| formula | case | functional | remark | result |
|---|---|---|---|---|
| AlH(CH3)Br adsorbed on Al/Sc-terminated Al3Sc(111) | - | optB88-vdW//rev-vdW-DF2 | the same calculation in rev-vdW-DF2 missed its lab check; some starts fell apart, so it may be short-lived | surface binding energy of the adsorbate, E_b (negative if bound) -1.78 eV; formation energy w.r.t. Al(s) + HBr(g) + CH4(g) + H2(g) -2.01 eV |
| MeOH adsorbed on Si(100)-(2×1), with one OH and one H on each dimer, and every OH on the same side of the row | adsorbed as the whole molecule, 0.85 per square nanometre | CCSD(T)-corrected RPA+rSE//r²SCAN+rVV10 | not checked against measurements | adsorption energy, negative when adsorption is favourable -0.70 eV |
| Ge(NMe2)4 adsorbed on bare Cu(111) | adsorbed as the whole molecule, 1.14 per square nanometre | rev-vdW-DF2 | the same calculation in r2SCAN+rVV10 missed its lab check | adsorption energy, negative when adsorption is favourable -0.84 eV |
| H2S/RuO2(110), clean surface | adsorbed as the whole molecule, 0.85 per square nanometre | RPBE | the same calculation in r2SCAN+rVV10 missed its lab check; the slab's magnetism is unchecked; at best metastable, as a reacted form is lower in r2SCAN+rVV10 | adsorption energy, negative when adsorption is favourable -0.68 eV |